{"compound": "rock-salt YBi", "space_group": "Fm3̄m", "method": "DFT (PBE)", "density of states within about 0.2 eV of the Fermi level [states/eV per atom]": 0.149, "shear modulus (Hill average) [GPa]": 31.15, "Young's modulus (Hill average) [GPa]": 78.53, "elastic constant C11 [GPa]": 130.5, "elastic constant C12 [GPa]": 16.69, "elastic constant C44 [GPa]": 20.32}
{"compound": "alpha-Y", "method": "optB88-vdW", "density of states within about 0.2 eV of the Fermi level [states/eV per atom]": 1.975, "mean Fermi velocity [10⁵ m/s]": 2.614}
{"compound": "CoAgGaSb", "space_group": "Pmn21", "method": "PW91", "density of states within about 0.2 eV of the Fermi level [states/eV per atom]": 0.604}
{"compound": "CuInO₃", "space_group": "R3m", "method": "DFT (LDA)", "density of states within about 0.2 eV of the Fermi level [states/eV per atom]": 0.369}
{"compound": "Sn₂Pb₃Si₃", "space_group": "Pm", "system": "at a pressure of 1.5 GPa", "method": "DFT (LDA)", "density of states within about 0.2 eV of the Fermi level [states/eV per atom]": 0.329}
{"compound": "Ti₄CN₃", "space_group": "C2/m", "system": "+1.6% strain applied along the [100] axis", "method": "DFT (PBEsol)", "density of states within about 0.2 eV of the Fermi level [states/eV per atom]": 0.354, "energy relative to the unstrained cell [meV/atom]": 3.433, "uniaxial stress, positive in tension [GPa]": 7.376}
{"compound": "TiMnSi₂", "space_group": "P2₁", "system": "under uniaxial strain of +1% in the [001] direction, other dimensions fixed", "method": "DFT (PBEsol)", "density of states within about 0.2 eV of the Fermi level [states/eV per atom]": 0.634, "spin polarisation near the Fermi level [%]": 5.67, "largest spin moment on one atom [μB]": 0.639, "energy relative to the unstrained cell [meV/atom]": 1.017, "uniaxial stress, positive in tension [GPa]": 2.721}
{"compound": "NbWTe₄", "space_group": "P6̄m2", "method": "DFT (r2SCAN)", "density of states within about 0.2 eV of the Fermi level [states/eV per atom]": 0.510}